Computed values

compound, theory, remark, "Ea,fwd (from the adjacent pre-TS minimum) [eV]", ETS − E(local minimum just after the TS) [eV]
the reaction Ti(CH3)Cl* → Ti(CH3)* + Cl* on C54-TiSi2(131), non-spin-polarized r2SCAN+rVV10//rev-vdW-DF2, the same calculation in rev-vdW-DF2 missed its lab check; these minima needn't be the lowest, 1.441, 0.414
reaction Al(CH3)2* + RuF5* → Al(CH3)2F* + RuF4* on RuAl(110), non-spin-polarized r2SCAN+rVV10//rev-vdW-DF2 in VASP, the same calculation in rev-vdW-DF2 missed its lab check; these minima needn't be the lowest, 0.287, 1.311
CH₃C(CH₃)NCHCHN* → CH₃C(CH₂)NCHCHN* + H* on the (100) surface of NiAl, non-spin-polarized r2SCAN+rVV10//rev-vdW-DF2 in VASP, the same calculation in rev-vdW-DF2 missed its lab check; these minima needn't be the lowest, 0.665, 0.505